Q: What does transition-state theory with Eckart tunneling on PBE0-D3(BJ)//ωB97X-D3(BJ) give for the gas-phase protolysis Ga(C2H5)I2 + HI → GaI3 + C2H6 (remark: the same calculation in ωB97M-V missed its lab check on rates)?
A: The log10 of the high-pressure-limit rate constant (cm³ molecule⁻¹ s⁻¹) at 100 °C is -18.4, the log10 of the high-pressure-limit rate constant (cm³ molecule⁻¹ s⁻¹) at 200 °C is -17.5, the log10 of the high-pressure-limit rate constant (cm³ molecule⁻¹ s⁻¹) at 300 °C is -16.8 and the log10 of the high-pressure-limit rate constant (cm³ molecule⁻¹ s⁻¹) at 400 °C is -16.4.

Q: What does r2SCAN+rVV10//rev-vdW-DF2 give for the reaction Ir(EtCp)(chd)* → Ir(chd)* + (EtCp)* on Ir(211) precovered with 1.6 (EtCp) per nm² (1.82 nm² cell, chd: 1,3-cyclohexadiene) (remark: the same calculation in rev-vdW-DF2 missed its lab check on clean surfaces' barriers; the barrier may be far too high, as the path may not begin at the reactant's lowest pose)?
A: The energy of the activated complex relative to the reactant in the gas phase is -2.95 eV.